r2SCAN+rVV10 run on free-standing ZrO2 slab (parent phase: polar orthorhombic Pca21, orientation: (100), cation layers: 6), unpassivated film, in-plane lattice biaxially strained by +3%, c is the polar axis (remark: not checked against measurements) finished: energy of the corresponding bulk at the same strain with respect to unstrained monoclinic (P21/c) bulk = 116.4 meV per cation
HSE06 on r2SCAN+rVV10 geometries run on free-standing HfO2 slab (parent phase: polar orthorhombic Pca21, orientation: (011), cation layers: 8), unpassivated film, in-plane lattice biaxially strained by -3%, c is the polar axis (remark: not checked against measurements) finished: energy of the corresponding bulk at the same strain with respect to unstrained monoclinic (P21/c) bulk = 155.9 meV per cation
HSE06 on r2SCAN+rVV10 geometries run on freestanding Hf0.5Zr0.5O2 membrane with (112) faces and 8 cation layers, derived from the tetragonal P42/nmc polymorph, indexed with a = 3.6 Å, b = 3.6 Å, c = 5.2 Å, alternating Hf/Zr planes, +3% in-plane biaxial strain, unpassivated (remark: not checked against measurements) finished: energy of the corresponding bulk at the same strain with respect to unstrained monoclinic (P21/c) bulk = 167.7 meV per cation